DFT results

r²SCAN gives ScCu2Ga3 in P6/mmm a density of states within about 0.4 eV of the Fermi level of 0.281 states/eV per atom.
r²SCAN gives Ti3Nb2Ru6Al in Pmm2, No. 25 (remark: doubtful: the average over energy may be far from the value at the Fermi level itself, and can even change the other way) a density of states within about 0.4 eV of the Fermi level of 0.452 states/eV per atom.
optB88-vdW predicts that TaMo6 in R-3, No. 148 has a density of states within about 0.4 eV of the Fermi level of 0.572 states/eV per atom.
PBEsol predicts that the point defect Ni_Fe in YFe2SiP in I4mm, No. 107 (1 in 10) has a density of states within about 0.4 eV of the Fermi level of 0.599 states/eV per atom.
PBEsol predicts that the point defect Va_Te^{×} (site 3 of 3) in Ba2AlTe4 in P21/m, No. 11 (28-atom cell) (remark: doubtful: the cells may differ in a second way, such as a distortion that only some of them made, so their differences needn't come from the stated change) has a density of states within about 0.4 eV of the Fermi level of 0.020 states/eV per atom.
r²SCAN gives Hf2PdAl3 in P63/mmc a density of states within about 0.4 eV of the Fermi level of 0.740 states/eV per atom.
PBEsol gives the point defect Ni_Li in Li2MgIn in Fm-3m, No. 225 (1 in 16) a density of states within about 0.4 eV of the Fermi level of 0.311 states/eV per atom.
mTASK gives Pd8SbSe2 in C2/m, No. 12 a density of states within about 0.4 eV of the Fermi level of 0.464 states/eV per atom.